Computed values

compound  system  method  remark  electronic energy change of the reaction, ΔE [eV]  Gibbs free energy change at 200 °C for gaseous reactants and products each at 1 bar [eV]  Gibbs free energy change at 300 °C for gaseous reactants and products each at 1 bar [eV]  Gibbs free energy change at 400 °C for gaseous reactants and products each at 1 bar [eV]
the reaction 5 MoI4(g) + 3 SiCl4(g) + 6 H2(g) → Mo5Si3(s) + 10 I2(g) + 12 HCl(g)  -  rev-vdW-DF2  this method missed its lab check, putting depositions too far uphill  10.70  5.87  4.90  3.95
reaction 2 Ni(PF3)4(g) + 9/4 [AlH(CH3)2]2(g) → Ni2Al3(s) + 3/2 Al(CH3)3(g) + 8 PF3(g) + 9/2 CH4(g)  -  r²SCAN+rVV10//rev-vdW-DF2  this method missed its lab check, putting depositions too far uphill  0.53  -6.32  -7.67  -9.00
reaction 7/3 Ti(C6H6)2(g) + 7 SiH2Cl2(g) → TiSi2(s) + 4/3 TiCl3(g) + 7/3 C6H6(g) + 5 SiCl2(g) + 7 C2H2(g) + 7 H2(g)  -  RPBE//rev-vdW-DF2  this method missed its lab check, putting depositions too far uphill  18.59  7.75  5.73  3.70
reaction 3/4 Co(s) + H2O2(g) → 1/4 Co3O4(s) + H2O(g)  -  rev-vdW-DF2  not checked against measurements  -3.06  -2.92  -2.89  -2.86
reaction Ni(CH2CHCH2)Cp(g) + 2 Al(CH3)3(g) → NiAl(s) + 1/8 Al(CH3)2Cp(g) + 7/8 Al(CH2CHCH2)(CH3)2(g) + CpH(g) + 15/8 C2H4(g) + 7/4 H2(g)  -  rev-vdW-DF2  this method missed its lab check, putting depositions too far uphill  0.18  -1.35  -1.62  -1.88
reaction Pt(CH3)2(CO)2(g) + 2 (CH3)2NNH2(g) → Pt(s) + 2 CH3NCH2(g) + 2 HCN(g) + 2 CO(g) + 5 H2(g)  -  RPBE//rev-vdW-DF2  this method missed its lab check, putting depositions too far uphill  4.52  -1.94  -3.01  -4.08
overall deposition reaction CoH(PF3)4(g) + 4/3 O3(g) → Co(s) + 4 POF3(g) + 1/2 H2(g)  -  r²SCAN+rVV10//rev-vdW-DF2  this method missed its lab check, putting depositions too far uphill  -12.07  -13.41  -13.68  -13.94
MoOCl4(g) + 4 Al(CH3)3(g) → Mo(s) + 4 Al(CH3)2Cl(g) + CO(g) + 3 CH4(g)  -  optB88-vdW//rev-vdW-DF2  this method missed its lab check, putting depositions too far uphill  -3.79  -5.54  -5.90  -6.25
the reaction Cu(acac)2(g) + 2/7 (CH3)3CNH2(g) → Cu(s) + 2 CH3CHO(g) + 16/7 CH3CCH(g) + 2/7 CO(g) + 2/7 NO(g) + 5/7 O2(g)  acac: acetylacetonate  r²SCAN+rVV10//rev-vdW-DF2  this method missed its lab check, putting depositions too far uphill  9.66  5.71  4.98  4.26
reaction Co(EtCp)2(g) + Si2Cl6(g) + 8 H2(g) → CoSi2(s) + 7 C2H4(g) + 6 HCl(g)  -  r²SCAN+rVV10//rev-vdW-DF2  this method missed its lab check, putting depositions too far uphill  5.30  2.72  2.08  1.47
reaction MoF5(g) + 27/4 SiH2I2(g) → MoSi2(s) + 1/4 SiF4(g) + 4 SiFI3(g) + 1/2 SiHI3(g) + 13/2 H2(g)  -  rev-vdW-DF2  this method missed its lab check, putting depositions too far uphill  -7.14  -8.40  -8.62  -8.87
reaction 11/3 Ni2Al3(s) + Ni(tmeda)Cl2(g) → 2/3 AlCl3(s) + 25/3 NiAl(s) + 2 AlN(s) + 2 C(s) + 4 CH4(g)  tmeda: tetramethylethylenediamine  optB88-vdW//rev-vdW-DF2  this method missed its lab check, putting depositions too far uphill  -10.26  -12.66  -13.06  -13.47